{"formula": "Cu2O", "sg": "Pn-3m", "case": "La-on-Cu substitution, Δμ_i = 0 for all elements, relative to the elemental phases", "xc": "rev-vdW-DF2 with HSE06 band edges", "remark": "not converged with the cell's size; not checked against measurements", "formation energy with the Fermi level at midgap [eV]": -3.10, "favored charge state for the Fermi level at the gap center [e]": 2}
{"formula": "ordered In0.125Al0.875N", "sg": "Cm", "case": "Ga-on-Al substitution, chemically ordered alloy, 2a site, 4 N neighbors, mean bond length 1.91 Å, elemental reservoirs", "xc": "r2SCAN with HSE06 band edges", "remark": "not checked against measurements", "formation energy with the Fermi level at midgap [eV]": 1.90, "favored charge state for the Fermi level at the gap center [e]": 0.00}
{"formula": "α-N4Si3", "case": "Mn-on-Si substitution, at the 6c position, 4 × N at ⟨d⟩ = 1.74 Å, Δμ = 0 for every species exchanged, relative to its elemental phase", "xc": "r2SCAN with HSE06 band edges", "remark": "not checked against measurements", "formation energy with the Fermi level at midgap [eV]": 2.87, "favored charge state for the Fermi level at the gap center [e]": -1}
{"formula": "polar orthorhombic O2Zr", "case": "Ni-on-Zr substitution, Δμ_i = 0 for all elements, relative to the elemental phases", "xc": "rev-vdW-DF2 with HSE06 band edges", "remark": "not checked against measurements", "formation energy with the Fermi level at midgap [eV]": 8.57, "favored charge state for the Fermi level at the gap center [e]": -2}
{"formula": "ordered Hf0.5Zr0.5O2", "sg": "P-1", "case": "P in an interstitial position, chemically ordered alloy, elemental reservoirs (Δμ_i = 0 for all species)", "xc": "rev-vdW-DF2 with HSE06 band edges", "remark": "a lower state may be missing; not checked against measurements", "formation energy with the Fermi level at midgap [eV]": 2.32, "favored charge state for the Fermi level at the gap center [e]": 3}
{"formula": "cubic SrTiO3", "sg": "Pm-3m", "case": "Zn on Ti's site, with the pure elements as reservoirs", "xc": "rev-vdW-DF2 with HSE06 band edges", "remark": "not checked against measurements", "formation energy with the Fermi level at midgap [eV]": 6.81, "favored charge state for the Fermi level at the gap center [e]": -2}
{"formula": "hafnon (HfO4Si)", "case": "In-on-Si substitution, Δμ_i = 0 for all elements, relative to the elemental phases", "xc": "r2SCAN with HSE06 band edges", "remark": "not converged with the cell's size; not checked against measurements", "formation energy with the Fermi level at midgap [eV]": 6.49, "favored charge state for the Fermi level at the gap center [e]": -1}
{"formula": "GaAl7N8", "sg": "Cm", "case": "interstitial Co, an ordered alloy, in the growth that favours it most, with chemical potentials relative to the elements of -0.12 eV for Co", "xc": "r2SCAN with HSE06 band edges", "remark": "a lower state may be missing; not checked against measurements", "formation energy with the Fermi level at midgap [eV]": 5.00}
{"formula": "ferroelectric LiNbO3", "sg": "R3c", "case": "Y on Nb's site, with the pure elements as reservoirs", "xc": "rev-vdW-DF2 with HSE06 band edges", "remark": "not checked against measurements", "formation energy with the Fermi level at midgap [eV]": 0.97, "favored charge state for the Fermi level at the gap center [e]": -2}
{"formula": "Al7BN8", "sg": "Cm", "case": "Zn-on-Al substitution, ordered alloy, 4b site with 4 N nearest neighbors at an average distance of 1.90 Å, chemical potentials set to those of the pure elements", "xc": "r2SCAN with HSE06 band edges", "remark": "not checked against measurements", "formation energy with the Fermi level at midgap [eV]": 3.18, "favored charge state for the Fermi level at the gap center [e]": -1}
{"formula": "cubic AlP", "case": "Fe-on-Al substitution, Δμ_i = 0 for all elements, relative to the elemental phases", "xc": "HSE06 hybrid DFT", "remark": "a hybrid suits this metal reservoir poorly; not checked against measurements", "formation energy with the Fermi level at midgap [eV]": 1.76, "favored charge state for the Fermi level at the gap center [e]": 0.00, "ΔE_f(q = 0) with the Fermi energy at the VBM [eV]": 1.76, "ΔE_f(q = -1) with the Fermi energy at the VBM [eV]": 2.94}
{"formula": "4H-CSi", "case": "Co-on-C substitution, at the 2a Wyckoff position, CN = 4 (Si), d_avg = 1.89 Å, Δμ_i = 0 for all exchanged species, referenced to the pure elements", "xc": "HSE06 hybrid DFT", "remark": "a hybrid suits this metal reservoir poorly; not checked against measurements", "formation energy with the Fermi level at midgap [eV]": 4.61, "favored charge state for the Fermi level at the gap center [e]": 1, "ΔE_f(q = +2) with the Fermi energy at the VBM [eV]": 2.29, "ΔE_f(q = +1) with the Fermi energy at the VBM [eV]": 3.04, "ΔE_f(q = 0) with the Fermi energy at the VBM [eV]": 5.32, "ΔE_f(q = -1) with the Fermi energy at the VBM [eV]": 7.81}
{"formula": "ordered Ge0.25Si0.75", "sg": "P-4m2", "case": "Li-on-Ge substitution, chemically ordered alloy, elemental reservoirs (Δμ_i = 0 for all species)", "xc": "HSE06 hybrid DFT", "remark": "not checked against measurements", "formation energy with the Fermi level at midgap [eV]": 3.41, "favored charge state for the Fermi level at the gap center [e]": 0.00, "ΔE_f(q = +1) with the Fermi energy at the VBM [eV]": 3.24, "ΔE_f(q = 0) with the Fermi energy at the VBM [eV]": 3.41, "ΔE_f(q = -1) with the Fermi energy at the VBM [eV]": 3.91, "ΔE_f(q = -2) with the Fermi energy at the VBM [eV]": 4.64}
{"formula": "zinc-blende GeSi", "sg": "F-43m", "case": "Pb on Ge's site, with the pure elements as reservoirs", "xc": "rev-vdW-DF2 with HSE06 band edges", "remark": "not checked against measurements", "formation energy with the Fermi level at midgap [eV]": 1.51, "favored charge state for the Fermi level at the gap center [e]": 0.00}
{"formula": "ordered InAs0.25P0.75", "sg": "P-43m", "case": "Cu in an interstitial position, chemically ordered alloy, elemental reservoirs (Δμ_i = 0 for all species)", "xc": "r2SCAN+rVV10 with HSE06 band edges", "remark": "a lower state may be missing; not checked against measurements", "formation energy with the Fermi level at midgap [eV]": 0.96, "favored charge state for the Fermi level at the gap center [e]": 1}
{"formula": "quartz (O2Si)", "sg": "P3221", "case": "Pt-on-Si substitution, Δμ_i = 0 for all elements, relative to the elemental phases", "xc": "rev-vdW-DF2 with HSE06 band edges", "remark": "not converged with the cell's size; not checked against measurements", "formation energy with the Fermi level at midgap [eV]": 10.56, "favored charge state for the Fermi level at the gap center [e]": -1}
{"formula": "cubic O3Y2", "case": "In-on-Y substitution, at the 8a Wyckoff position, CN = 6 (O), d_avg = 2.28 Å, Δμ_i = 0 for all exchanged species, referenced to the pure elements", "xc": "r2SCAN with HSE06 band edges", "remark": "not checked against measurements", "formation energy with the Fermi level at midgap [eV]": 5.34, "favored charge state for the Fermi level at the gap center [e]": 0.00}
{"formula": "GaInO4Zn", "sg": "R3m", "case": "B-on-In substitution, Δμ_i = 0 for all elements, relative to the elemental phases", "xc": "HSE06 hybrid DFT", "remark": "not checked against measurements", "formation energy with the Fermi level at midgap [eV]": 0.40, "favored charge state for the Fermi level at the gap center [e]": 0.00, "ΔE_f(q = +2) with the Fermi energy at the VBM [eV]": -1.25, "ΔE_f(q = 0) with the Fermi energy at the VBM [eV]": 0.40}
{"formula": "CdI2-type HfS2", "case": "Si in an interstitial position, Δμ_i = 0 for all elements, relative to the elemental phases", "xc": "r2SCAN+rVV10 with HSE06 band edges", "remark": "a lower state may be missing; the guest may have taken a host atom's site; not checked against measurements", "formation energy with the Fermi level at midgap [eV]": 0.54, "favored charge state for the Fermi level at the gap center [e]": 2}
{"formula": "cubic diamond (C)", "case": "Cr in an interstitial position, Δμ_i = 0 for all elements, relative to the elemental phases", "xc": "HSE06 hybrid DFT", "remark": "a lower state may be missing; a hybrid suits this metal reservoir poorly; not checked against measurements", "formation energy with the Fermi level at midgap [eV]": 15.71, "favored charge state for the Fermi level at the gap center [e]": 0.00, "ΔE_f(q = +2) with the Fermi energy at the VBM [eV]": 14.09, "ΔE_f(q = +1) with the Fermi energy at the VBM [eV]": 14.41, "ΔE_f(q = 0) with the Fermi energy at the VBM [eV]": 15.71, "ΔE_f(q = -1) with the Fermi energy at the VBM [eV]": 19.47}
{"formula": "beta-F3Y", "case": "Sn-on-Y substitution, Δμ_i = 0 for all elements, relative to the elemental phases", "xc": "HSE06 hybrid DFT", "remark": "a hybrid suits this metal reservoir poorly; not checked against measurements", "formation energy with the Fermi level at midgap [eV]": 8.48, "favored charge state for the Fermi level at the gap center [e]": -1, "ΔE_f(q = +1) with the Fermi energy at the VBM [eV]": 3.76, "ΔE_f(q = -1) with the Fermi energy at the VBM [eV]": 13.61, "ΔE_f(q = -2) with the Fermi energy at the VBM [eV]": 22.80, "ΔE_f(q = -3) with the Fermi energy at the VBM [eV]": 32.39}
{"formula": "tetragonal perovskite BaO3Ti", "case": "Nb-on-Ti substitution, Δμ_i = 0 for all elements, relative to the elemental phases", "xc": "rev-vdW-DF2 with HSE06 band edges", "remark": "the perfect host is probably unstable at 0 K; not checked against measurements", "formation energy with the Fermi level at midgap [eV]": -0.09, "favored charge state for the Fermi level at the gap center [e]": 1}
{"formula": "molybdenite (MoS2)", "sg": "P63/mmc", "case": "Co in an interstitial position, Δμ_i = 0 for all elements, relative to the elemental phases", "xc": "rev-vdW-DF2 with HSE06 band edges", "remark": "a lower state may be missing; not checked against measurements", "formation energy with the Fermi level at midgap [eV]": 1.06, "favored charge state for the Fermi level at the gap center [e]": -1}
{"formula": "α-Ga2O3", "sg": "R-3c", "case": "F in an interstitial position, Δμ_i = 0 for all elements, relative to the elemental phases", "xc": "HSE06 hybrid DFT", "remark": "a lower state may be missing; not checked against measurements", "formation energy with the Fermi level at midgap [eV]": 1.46, "favored charge state for the Fermi level at the gap center [e]": 1, "ΔE_f(q = +3) with the Fermi energy at the VBM [eV]": -2.80, "ΔE_f(q = +1) with the Fermi energy at the VBM [eV]": -0.86, "ΔE_f(q = -1) with the Fermi energy at the VBM [eV]": 4.23}
{"formula": "zinc-blende CdS", "sg": "F-43m", "case": "Ni-on-Cd substitution, Δμ_i = 0 for all elements, relative to the elemental phases", "xc": "r2SCAN with HSE06 band edges", "remark": "not checked against measurements", "formation energy with the Fermi level at midgap [eV]": 1.25, "favored charge state for the Fermi level at the gap center [e]": 0.00}
{"formula": "polar orthorhombic HfO2", "sg": "Pca21", "case": "Mg-on-Hf substitution, Δμ_i = 0 for all elements, relative to the elemental phases", "xc": "r2SCAN with HSE06 band edges", "remark": "not checked against measurements", "formation energy with the Fermi level at midgap [eV]": 3.84, "favored charge state for the Fermi level at the gap center [e]": -2}
{"formula": "cubic AlAs", "case": "C-on-Al substitution, Δμ_i = 0 for all elements, relative to the elemental phases", "xc": "rev-vdW-DF2 with HSE06 band edges", "remark": "not checked against measurements", "formation energy with the Fermi level at midgap [eV]": 4.84, "favored charge state for the Fermi level at the gap center [e]": 1}
{"formula": "B-Nb2O5", "sg": "C2/c", "case": "Al in an interstitial position, Δμ_i = 0 for all elements, relative to the elemental phases", "xc": "HSE06 hybrid DFT", "remark": "a lower state may be missing; not checked against measurements", "formation energy with the Fermi level at midgap [eV]": -6.77, "favored charge state for the Fermi level at the gap center [e]": 3, "ΔE_f(q = +3) with the Fermi energy at the VBM [eV]": -13.03, "ΔE_f(q = +2) with the Fermi energy at the VBM [eV]": -9.40}
{"formula": "B4C", "sg": "Cm", "case": "Al in an interstitial position, Δμ_i = 0 for all elements, relative to the elemental phases", "xc": "rev-vdW-DF2 with HSE06 band edges", "remark": "a lower state may be missing; not checked against measurements", "formation energy with the Fermi level at midgap [eV]": 5.56, "favored charge state for the Fermi level at the gap center [e]": 1}
{"formula": "Al3N4Y", "sg": "Cm", "case": "Cu-on-Y substitution, chemically ordered alloy, elemental reservoirs (Δμ_i = 0 for all species)", "xc": "rev-vdW-DF2 with HSE06 band edges", "remark": "not checked against measurements", "formation energy with the Fermi level at midgap [eV]": 4.12, "favored charge state for the Fermi level at the gap center [e]": -1}
{"formula": "rutile GeO2", "sg": "P42/mnm", "case": "As-on-Ge substitution, Δμ_i = 0 for all elements, relative to the elemental phases", "xc": "r2SCAN with HSE06 band edges", "remark": "not checked against measurements", "formation energy with the Fermi level at midgap [eV]": 1.62, "favored charge state for the Fermi level at the gap center [e]": 1}
{"formula": "γ-InSe", "sg": "R3m", "case": "interstitial As, with the pure elements as reservoirs", "xc": "r2SCAN+rVV10 with HSE06 band edges", "remark": "a lower state may be missing; not checked against measurements", "formation energy with the Fermi level at midgap [eV]": 1.88, "favored charge state for the Fermi level at the gap center [e]": 0.00}